Calculated properties

BaV2F6 (P-31m) by PBEsol (remark: not the ground state) → magnetic moment 0.67 μB per atom
F8Ni2Pt (C2/m, monoclinic) by PBEsol (remark: not the ground state) → magnetic moment 0.36 μB per atom
Rh2Ni3 (Immm), (001) surface, 19.2 Å film by r2SCAN → magnetic moment 0.94 μB per atom
CeMg (Pm-3m, cubic) by HISS (remark: doubtful) → magnetic moment 0.09 μB per atom
FeCu8 (I4/mmm) by vdW-DF2 (remark: not the ground state) → magnetic moment 0.27 μB per atom
Al2Co2Cu (Fmmm, orthorhombic) by BEEF-vdW → magnetic moment 0.46 μB per atom
CrKS2 (P-3m1, trigonal), (10-10) surface, 12.4 Å thick film by WC+U → magnetic moment 0.75 μB per atom
Y2MnSe3S (R-3m) by HSE06 → magnetic moment 0.71 μB per atom
Eu2H6Ru (Fm-3m, cubic), (110) surface, 5.2 Å thick film by EV93 → magnetic moment 1.56 μB per atom
Fe7V6 (R-3m, rhombohedral) by PBEsol (remark: doubtful) → magnetic moment 0.29 μB per atom
CoGaNbRh (F-43m, cubic), (110) surface, 10.7 Å thick film by HSE06 → magnetic moment 0.31 μB per atom
CeCuOS (P4/nmm, tetragonal) by HSE06 → magnetic moment 0.25 μB per atom